DFT results

Al₄Co in No. 139; r²SCAN; lattice constant a: 2.754 Å; c lattice constant: 18.67 Å; ρ: 3.914 g/cm³; mean distance to the closest neighbouring atom: 2.572 Å; minimum first-shell coordination distance d_min of Al: 2.451 Å; longest Al–neighbour distance in the first coordination sphere: 2.977 Å